## AgF6Na5 (P2/m, monoclinic), under uniaxial strain of +0.8% in the [100] direction
PBE results
volume: 13.5 Å³ per atom

## Ag2Al5Cu3 (C2/m, monoclinic), strained +2.25% in shear between [001] and [010]
EAM (force field) results
remark: doubtful: it relaxed to a cell whose proportions differ from the given one's by over 8%
energy relative to the unstrained cell: 0.523 meV/atom
shear stress: 0.437 GPa

## HgPbSeTe (P3m1, trigonal)
PBEsol results
formation energy: -0.14 eV per atom

## ordered Hf0.25Zr0.75O2 (P-42m, tetragonal)
HSE06@PBE results
calculated band gap: 6.17 eV

## ordered Zr0.8Hf0.2O2 (R-3m, rhombohedral), P = 8 GPa
PBEsol results
calculated band gap: 3.43 eV

## CuBiF4 (Cmmm), at 12 GPa
PBEsol results
lattice constant a: 6.718 Å
lattice constant b: 6.215 Å
lattice constant c: 3.857 Å
density: 7.187 g/cm³
mean distance to the nearest neighbour: 2.028 Å
mean distance from the Bi site to its 6 nearest neighbours: 2.247 Å

## Ba2O6PbSn (P4/mmm, tetragonal)
LDA results
remark: doubtful: it includes the strain energy of another functional's geometry
formation energy: -2.25 eV per atom

## GeSSe (P3m1, trigonal), cell parameters taken from SnSSe
MS2 results
calculated smallest direct gap: 0.398 eV

## Al2Se2Te (R-3m, rhombohedral)
PBE+D3(BJ) results
density of states within about 0.2 eV of the Fermi level: 0.175 states/eV per atom

## wurtzite magnesia, (11-20) in-plane biaxial strain of -3%
SCAN results
calculated smallest direct gap: 4.204 eV
lab value: unstrained MgO (Fm-3m): band gap = 7.8 eV (direct)

## cubic perovskite lead zirconium oxide, P = 2 GPa
HSE06@PBE results
calculated smallest direct gap: 3.496 eV

## MgAl2ZrO6 (Pmma), Pmma order with 33% unlike pairs
PBEsol results
volume: 9.5 Å³ per atom

## Co3Cr3Ir2 (P-6m2, hexagonal)
SevenNet-l3i5 (machine-learned potential) results
remark: without LO-TO splitting
highest zone-center phonon frequency: 274 cm⁻¹

## TaNbTi2Al12 (Pmmm)
PET-OMat-S (machine-learned potential) results
formation energy: -0.38 eV per atom

## Al6Co2RhRu3 (Cmmm, orthorhombic), (001) in-plane biaxial strain of +0.8%
r2SCAN results
density of states within about 0.4 eV of the Fermi level: 0.517 states/eV per atom
energy relative to the unstrained cell: 2.039 meV/atom
mean in-plane stress, positive in tension: 3.309 GPa

## demicheleite-(Cl) (bismuth sulfide chloride), (001) in-plane biaxial strain of -0.5%
PBE+D3(BJ) results
mean electron effective mass: 0.74 electron masses

## AgCu3O2 (Cmce)
r²SCAN+D3(BJ) results
hole mass (harmonic mean over directions): 0.522 m_e

## AgH2KO2 (Amm2, orthorhombic), P = 6 GPa
PBE results
volume: 11.8 Å³ per atom

## KNbSe2 (P6_3/mmc, hexagonal), -3% biaxial strain in (0001), no Poisson relaxation
PBE results
remark: without LO-TO splitting
highest zone-center phonon frequency: 313 cm⁻¹

## rock-salt calcium selenide (Fm-3m, cubic), strained +1.12% in shear between [001] and [110]
PBEsol results
lowest optical phonon at the zone centre (negative if imaginary): 181.2 cm⁻¹
mean electronic relative permittivity: 5.842
long-wavelength refractive index (mean over directions): 2.417
lab value: unstrained CaSe (B1, Fm-3m): refractive index = 2.274 (at 589 nm); unstrained CaSe (rock-salt, Fm-3m): electronic permittivity = 5.04

## ordered Cd0.5Zn0.5Se (R3m, rhombohedral), (0001) in-plane biaxial strain of +2%
RPBE results
volume: 28.6 Å³ per atom

## Bi2GeTe4, isolated sheet
PBEsol results
ionization potential: 5.17 eV

## MgGeN2 (magnesium germanium nitride) (R3m, rhombohedral)
LDA results
lowest optical phonon at the zone centre (negative if imaginary): 153.6 cm⁻¹

## shandite Ni3S2Sn2, (10-10) in-plane biaxial strain of -1%
PBEsol results
density of states within about 0.2 eV of the Fermi level: 0.490 states/eV per atom
energy relative to the unstrained cell: 1.691 meV/atom
mean in-plane stress, positive in tension: -1.708 GPa